formula, space group, system, method, maximum distance from Zr to its first-shell neighbors [Å], perpendicular strain ε⊥ along the (001) normal [%]
HfZr2N, Immm, +1.5% biaxial strain in the (001) plane, r2SCAN, 2.278, -0.909